Simulation summary

CdHgTe₂ (100) surface in I-42d, #122; r²SCAN+rVV10; surface energy σ 0.33 J/m^2
Al₃Ti₄Si in I4/mmm, #139; DFT (r2SCAN); average energy of a set of vacancies 1.80 eV
ZnZrSb₂ (001) surface in Pmmn, #59, slab: large; the study of adsorption in BEEF-vdW (on RPBE's structures); σ_BEEF-vdW(ΔE_ads(H)) 0.13 eV; σ(E_ads) of OH from the BEEF-vdW ensemble 0.13 eV; BEEF-vdW error estimate for the adsorption energy of H relative to that of OH 0.08 eV
GaNH₂F₂ in Cc, #9; DFT (r2SCAN); K0 48 GPa
Tc₂MoSi in P4₂/n, #86; DFT (r2SCAN); calculated VBM–CBM gap 0.00 eV
ReCaO₄ (010) surface in Cmcm, #63; DFT (r2SCAN); E_vac − EF 4.35 eV
Zr₂NaS₃ in P-3m1, #164; DFT (r2SCAN); density 4.33 g/cm^3; ΔE vs. competing phases 38 meV/atom; energy of cohesion 5.30 eV per atom; electronic density of states at the Fermi level N(EF) 0.23 per eV per atom
Ca4(CN2)N2 in Pnma; r²SCAN+rVV10; density 2.77 g/cm^3; ΔE vs. competing phases 36 meV/atom; energy of cohesion 4.99 eV per atom
CsYSiS4 in P212121; DFT (r2SCAN); density 3.29 g/cm^3; ΔE vs. competing phases -42 meV/atom; energy of cohesion 4.72 eV per atom; vs experiment: CsYSiS4 (orthorhombic): density 3.389 g/cm³ (calculated from X-ray cell)
MnKS₂ in P-1, #2; r²SCANh; ΔHf -1.21 eV per atom
Al₂HgLi₂S₅ in C2, #5; DFT (r2SCAN); ΔHf -1.20 eV per atom
germanium arsenide (0001) surface in R3m, #160; DFT (r2SCAN); surface energy σ 0.09 J/m^2
Li3Mg2Ni2 in R-3m, (20-25) surface, no spin; DFT (r2SCAN) (remark: perhaps lowered by a distortion); surface energy σ 0.82 J/m^2
LaNi2As2 in Imm2; DFT (r2SCAN); ΔHf -0.90 eV per atom
KTiO(OH)3 in R-3; hybrid DFT (HSE06); calculated minimum direct energy gap 6.93 eV; density 2.07 g/cm^3; ΔE vs. competing phases 37 meV/atom
Zn16Sn16BiAs8P23 in P2; r²SCANh; net spin moment 0.00 Bohr magnetons per atom
In₃MgAs₃Te in C2/m, #12; r²SCAN+rVV10; ΔE vs. competing phases 81 meV/atom; electronic density of states at the Fermi level N(EF) 0.16 per eV per atom
molybdic oxide in Cc, #9; DFT (r2SCAN); net spin moment 0.00 Bohr magnetons per atom
Sn₂Ge₃Si₁₄ in C222₁, #20; the study of doping limits (r²SCAN+rVV10, against HSE06's band edges); p-type pinning energy relative to the VBM -0.22 eV; n-type Fermi-level pinning position below the conduction band edge -0.29 eV
GdCrAs30Te16Se32 in Cm; r²SCAN+rVV10; rigidity modulus 19 GPa; Young's modulus 46 GPa
HfTi2N3 in P63/mmc, (10-18) surface; DFT (r2SCAN); surface energy σ 2.11 J/m^2
Fe9Al2B9 in Cmcm; DFT (r2SCAN); V/N 8.6 Å³ per atom
Ga₂TlNi₅ in I4/mmm, #139; DFT (r2SCAN); density 9.64 g/cm^3; ΔE vs. competing phases 150 meV/atom; energy of cohesion 3.99 eV per atom; electronic density of states at the Fermi level N(EF) 0.48 per eV per atom
In₄Ni (001) surface in Cmce, #64, non-spin-polarized; r²SCAN+rVV10; E_vac − EF 4.00 eV
CaPd2Ga2 in I4/mmm, (104) surface; DFT (PBEsol); surface energy σ 1.12 J/m^2
Sc₆Rb₇O₁₂ in P-62m, #189, non-spin-polarized; r²SCAN+rVV10; V/N 19.1 Å³ per atom
ScHo₃Li₄Te₈ (01-12) surface in R-3m, #166; r²SCAN+rVV10 (remark: 4f levels left out); semilocal IP 4.90 eV; semilocal EA 3.89 eV
VCuO₃ in C2/c, #15; r²SCAN+U; density 4.12 g/cm^3; ΔE vs. competing phases 21 meV/atom
SnPdSm in P-62m, #189; DFT (r2SCAN) (remark: 4f moments left out); net spin moment 0.00 Bohr magnetons per atom
Y9In3N2 in P-3m1; r²SCAN+rVV10; ΔHf -0.94 eV per atom
IrBaSi₃ in I4mm, #107, neutral missing Ba atom; r²SCAN with the RPA's correction; formation energy of a neutral Ba vacancy including the random phase approximation correction 4.09 eV
In₇AsP₆ in I-4m2, #119; r²SCAN+rVV10; calculated minimum direct energy gap 0.90 eV